With HSE06+rVV10 on r²SCAN+rVV10 geometries, we obtain for one Pb atom on suspended single-layer 1H-MoTe2 with one O substituting for Te on the upper side (adatom arriving from the upper side, at its relaxed position, 63-atom periodic layer) a highest filled level relative to the vacuum (on the atom's side) of -4.18 eV and a lowest empty level relative to the vacuum (on the atom's side) of -3.64 eV. With r²SCAN+rVV10, we obtain for isolated Hf atom on free-standing monolayer h-BN with a 55-77 Stone-Wales defect (adatom arriving from the upper side, at its relaxed position, 72-atom periodic layer) (remark: the atom heals the defect) a highest filled level relative to the vacuum (on the atom's side) of -3.71 eV and a lowest empty level relative to the vacuum (on the atom's side) of -2.75 eV. Calculations on one Hf atom on suspended single-layer 1H-WSe2 with one O substituting for Se on the upper side (adatom arriving from the upper side, at its relaxed position, 81-atom periodic layer) with r²SCAN+rVV10 yield a highest filled level relative to the vacuum (on the atom's side) of -4.03 eV and a lowest empty level relative to the vacuum (on the atom's side) of -3.71 eV. Calculations on one Sc atom on a substrate-free 1T-HfSe2 single layer with an isolated Se vacancy in the upper atomic plane of Se (adatom arriving from the upper side, at its relaxed position, 47-atom periodic layer) with r²SCAN+rVV10 (remark: the spin state depends on the k-mesh) yield a highest filled level relative to the vacuum (on the atom's side) of -4.50 eV and a lowest empty level relative to the vacuum (on the atom's side) of -4.37 eV. Calculations on single Ca adatom on a free-standing pristine 1H-MoSe2 monolayer (adatom at its adsorption site, supercell with 81 sheet atoms) with HSE06+rVV10 on r²SCAN+rVV10 geometries (remark: the spin state depends on the k-mesh) yield a highest filled level relative to the vacuum (on the atom's side) of -3.73 eV and a lowest empty level relative to the vacuum (on the atom's side) of -3.45 eV.